SiC in P63mc, Al on C's site at the quadruple Shockley stacking fault (4,4) on (0001), 4H polytype, Zhdanov numbers counted towards the Si face, charge -1, relative to its cubic site in the bulk on the polar fault's lower-energy side / r²SCAN (VASP) (remark: not checked against measurements; uncertain by about 0.01 eV from the potential step across the fault) / site energy (0.9 Å from the fault's middle towards the cation face, in hexagonal stacking): 0.125 eV / site energy (1.6 Å from the fault's middle towards the anion face, in cubic stacking): 0.083 eV / site energy (3.5 Å from the fault's middle towards the cation face, in cubic stacking): 0.113 eV / site energy (4.1 Å from the fault's middle towards the anion face, in cubic stacking): 0.187 eV / site energy (14.2 Å from the fault's middle towards the anion face, in hexagonal stacking): 0.308 eV
Sm-substituted m-phase ZrO2 (P21/c) with a Sm cation fraction of 12.5% and a compensating O-vacancy fraction of 3.12%, stress-free, Zr28Sm4O62 SQS supercell, one configuration / HSE06 (remark: not checked against measurements) / shortest edge of the pseudocubic cell: 5.205 Å / middle edge of the pseudocubic cell: 5.239 Å / longest edge of the pseudocubic cell: 5.358 Å
CH2CHCHCCH2 adsorbate on PtSi(011) with Si termination, indexed with axes b < a < c / detailed balance with unit sticking on r²SCAN+rVV10//rev-vdW-DF2 (remark: the same calculation in rev-vdW-DF2 missed its lab check on binding energies) / log10 of the desorption rate constant in s⁻¹ (200 °C): -16.2 / log10 of the desorption rate constant in s⁻¹ (300 °C): -10.2 / log10 of the desorption rate constant in s⁻¹ (400 °C): -5.9
reaction Ti(NH3)CpCl3* → Ti(NH2)CpCl3* + H* on N/Ti-terminated TiN(100) / rev-vdW-DF2 (remark: this method puts whole depositions too far uphill) / reaction energy (each species adsorbed separately): -0.40 eV
self-trapped holes (a peroxide at charge +2) in amorphous InGaZnO4 (cooled at 270 K/ps), on atoms within a few Å of an O site at the top of the valence band, originally bonded to Zn at 1.84 Å, Ga at 1.89 Å, Zn at 1.92 Å, Fermi level at the conduction band minimum, against the perfect film / HSE06 (remark: a learned potential made the glass; not checked against measurements, and a related check on crystals missed; one site in one model) / formation energy (charge +2): 3.29 eV
gas-phase ion-pair formation e⁻ + Me2C=CH2 → CH3CCH2⁺ + CH3⁻ + e⁻, parent molecule: isobutene / PBE0-D3(BJ)//ωB97X-D3(BJ) (remark: not checked against measurements) / thermochemical threshold energy at 0 K: 11.69 eV
ruthenium aluminide in Pm-3m, No. 221, [1-10] step on the (110) surface, vicinal (2 2 -1), terrace width = 6.0 Å, step height = 1 layer, unreconstructed, minimum-energy edge termination (PBEsol, midpoint μ), CN_min = 7 (Al), Al excess vs bulk + terraces = 0.5 atoms/period / RPBE on rescaled PBEsol geometries (remark: such dipoles came out smaller than the few measured ones) / step dipole moment per period (positive if it lowers the work function): 0.080 D
Ta at the Σ13 (510)[001] symmetric tilt grain boundary in bcc Mo, one solute atom per 0.76 nm² / RPBE (remark: only its sign in r2SCAN was checked against measurements) / Rice-Wang change in the work of separation per solute atom (negative if embrittling) (solute left where the cleavage finds it): 0.63 eV
the gas-phase reaction AuF → Au + F / ωB97M-V//PBE0-D3(BJ) (remark: not checked against measurements) / bond dissociation enthalpy at 298 K: 298.9 kJ/mol / Gibbs energy of reaction at 298 K and 1 bar: 270 kJ/mol / Gibbs energy of reaction at 500 K and 1 bar: 250 kJ/mol / Gibbs energy of reaction at 700 K and 1 bar: 229 kJ/mol
Pca2_1 HfO2:Y with 6.25% Y on the cation sublattice and 1.56% compensating plus 1.56% uncompensated V_O on the O sublattice, stress-free, Hf30Y2O62 SQS supercell, one configuration / r²SCAN+rVV10 / effective coordination number of Y: 6.3 / mean bond length of Y: 2.251 Å / effective coordination number of Hf: 6.6 / mean bond length of Hf: 2.128 Å / effective coordination number of O: 3.4 / mean bond length of O: 2.132 Å
HCl + V(O)(OH)2(OV(O)(OH)2) → V(O)Cl(OH)2 + V(O)(OH)3 (in water), 1 M in pure H2O, no dissociation, no explicit solvent waters / PBE0-D3(BJ)/SMD//B3LYP-D4 (remark: checked against only a few measurements) / Gibbs energy of reaction at 25 °C: -19.4 kJ/mol
the reaction RhH(PF3)2* → Rh(PF3)2* + H* on Rh(111) / harmonic transition-state theory on rev-vdW-DF2 (remark: this method missed its lab check on barriers) / log10 of the backward rate constant in s⁻¹ (300 °C, per site at unit coverages): 12.6
gas-phase dissociative ionization e⁻ + AlMe2(hfac) → AlMe2 + hfac⁺ (rearranged) + 2 e⁻, hfac: hexafluoroacetylacetonato / PBE0-D3(BJ)//ωB97X-D3(BJ) (remark: not checked against measurements) / thermochemical threshold energy at 0 K: 15.88 eV
single gas-phase pair of neutral Al and Te atoms, lowest-energy state found, with respect to the isolated atoms / scalar-relativistic CCSD(T) (remark: not checked against measurements) / interaction energy (0.6 Å apart): 756.1 eV / interaction energy (0.7 Å apart): 467.9 eV / interaction energy (0.8 Å apart): 286.5 eV / interaction energy (0.9 Å apart): 178.1 eV / interaction energy (1 Å apart): 114.4 eV / interaction energy (1.1 Å apart): 75.77 eV
elementary step H2O* + Cl* → HCl* + OH* on Cu(111) / r²SCAN+rVV10//rev-vdW-DF2 (remark: not checked against measurements) / reaction energy (each species adsorbed separately): 1.23 eV
hydrogen-passivated Si0.5Ge0.5(100)-(2×1) surface with a single H on every dimer atom, Si2H6 adsorbed, cell footprint 1.22 nm² / rev-vdW-DF2//r²SCAN+rVV10 (remark: not checked against measurements; one random arrangement of the alloy) / molecular adsorption energy (negative if bound): -0.35 eV
reaction Ru(Cp)* + H* → Ru* + CpH* on Ru(10-11) / harmonic transition-state theory on RPBE//rev-vdW-DF2 (remark: the path may rise further; only an estimate, as no saddle converged) / log10 of the forward rate constant in s⁻¹ (200 °C, per site at unit coverages): -17.8 / log10 of the forward rate constant in s⁻¹ (300 °C, per site at unit coverages): -12.7 / log10 of the forward rate constant in s⁻¹ (400 °C, per site at unit coverages): -9.1 / log10 of the backward rate constant in s⁻¹ (300 °C, per site at unit coverages): -1.5
gaseous SbH3⁺, doublet, cation of: antimony trihydride / ωB97X-D3(BJ) / Sb-H distance (center to ligand): 1.669 Å / H-Sb-H angle: 110 degrees
amorphous indium gallium zinc oxide with an atomic ratio of In:Ga:Zn = 1:3:6, Zn atom (bonded to 4 O; 3.67 Å from the defect) at an O vacancy holding two H (charge +2; as one H on metal and a hydroxyl; the missing O was bonded to 1 Ga and 3 Zn; nearest metals Ga at 1.8 Å, Zn at 2.1 Å, Zn at 2.3 Å, Zn at 2.8 Å and Zn at 3.3 Å) / r²SCAN (remark: such values missed their lab check; a learned potential made the glass; the structure isn't a minimum in HSE06) / quadrupole coupling C_Q of ⁶⁷Zn: 17.0 MHz / field-gradient asymmetry η: 0.81
single gas-phase pair of neutral Xe and W atoms, lowest state found, φ defined by V(r) = (Z_1Z_2e²/4πε_0r)φ(r) / scalar-relativistic r²SCAN (remark: not checked against measurements) / screening function (0.4 Å apart): 0.0593 / screening function (0.45 Å apart): 0.0462 / screening function (0.5 Å apart): 0.0368 / screening function (0.6 Å apart): 0.0243 / screening function (0.7 Å apart): 0.0163 / screening function (0.8 Å apart): 0.0111
a free-standing (110) film of 4 cation layers cut from rutile (P42/mnm) TiO2, bare / r²SCAN+rVV10 (remark: not checked against measurements) / mean bond length of O bound to 2 cations (at the surface): 1.81 Å / mean Bader charge of O bound to 2 cations (at the surface): -1.02 e / mean bond length of O bound to 3 cations (at the surface): 1.97 Å / mean Bader charge of O bound to 3 cations (at the surface): -1.21 e
GeSi3 in P-4m2, No. 115, Au interstitial defect, ordered alloy / DD-RSH-CAM / distance from the Au atom to its nearest neighbour, Si (charge +1): 2.42 Å / distance from the Au atom to its nearest neighbour, Si (charge 0): 2.46 Å / distance from the Au atom to its nearest neighbour, Si (charge -1): 2.30 Å
La impurity replacing Zr at the 180° DW on (100) in the polar o-phase (Pca2_1) of ZrO2, with the tetragonal pattern reversed and the polar layers in register, charge -1, defect at (0, 0, 0) of the non-polar parent's cell, one defect per 51 Å² of wall / LDA on r²SCAN+rVV10 geometries (remark: not checked against measurements; uncorrected for its images' field, which can attract the wall) / binding energy to the wall (positive if they attract): 0.359 eV / size of its energy difference between the two domains: 0.001 eV
densified a-SiO2, one HF molecule, saddle point at a single cell's diffusion bottleneck, in an Si10O10 ring, centered 1.87 Å from the closest atom of the guest-free glass, closest contact d(H–O) = 1.58 Å / r²SCAN+rVV10 (remark: the glass is a bond-switching model) / harmonic wavenumber of the guest with the glass held still (highest mode): 3370 cm-1 / harmonic wavenumber of the guest with the glass held still (2nd highest mode): 930 cm-1 / harmonic wavenumber of the guest with the glass held still (3rd highest mode): 660 cm-1 / harmonic wavenumber of the guest with the glass held still (4th highest mode): 340 cm-1 / harmonic wavenumber of the guest with the glass held still (5th highest mode): 160 cm-1